| Crystal | Symmetry | Case | Theory | Calculated Eg [eV] |
|---|---|---|---|---|
| tetragonal MgHgGe2As4 | I-4 | - | r²SCANh | 0.80 |
| trigonal Sn2S2SeTe | P3m1 | under uniaxial strain of +0.5% in the [1-100] direction | HSE06+D3(BJ) | 0.00 |
| tetragonal HfZrSi2O8 | I-4 | ε_biax = +1.2% in the (001) plane | HSE | 6.00 |
| orthorhombic NaIn2Cl3 | Immm | - | HSE | 2.07 |